first intermediate in the aqueous cleavage of the Y-O bond of Y(OH)2(H2O)-OSi(OH)3 (a cluster model of a silicate of Y) by HF with H3O⁺, 3 further explicit waters, etchant at 1 mol/L, its parts already together, a path on which the metal first binds the new group; at this point: with the bond whole and a new group other than water on the metal by ωB97M-V/SMD//B3LYP-D4 -> Y-O Wiberg bond order (bond to the leaving group) 0.61, intrinsic atomic orbital partial charge on the central yttrium atom 1.46 e, IAO partial charge of the leaving oxygen atom -1.00 e, Y-F Wiberg bond order (new bond) 0.51
1st TS for Y-O cleavage with HF2⁻(aq) as the etching species and the YF2(H2O)-OY(OH)2(H2O) cluster standing in for Y2O3, 3 further explicit waters, etchant at 1 mol/L, a path on which the metal first binds the new group; at this point: Y-F forms by ωB97M-V/SMD//B3LYP-D4 -> Y-O Wiberg bond order (bond to the leaving group) 0.42, intrinsic atomic orbital partial charge on the central yttrium atom 1.51 e, IAO partial charge of the leaving oxygen atom -0.85 e, Wiberg bond index (WBI) for the incipient Y–F bond 0.10
second intermediate of Y-O bond breaking in the aqueous etching of Y2O3 by H3PO4 (modeled with the Y(OH)F(H2O)-OY(OH)2(H2O) cluster), 3 further explicit waters, etchant at 1 mol/L, a path on which the metal first binds the new group; at this point: with the bond whole and a new group other than water on the metal by ωB97M-V/SMD//B3LYP-D4 -> Y-O Wiberg bond order (bond to the leaving group) 0.50, intrinsic atomic orbital partial charge on the central yttrium atom 1.51 e, IAO partial charge of the leaving oxygen atom -0.83 e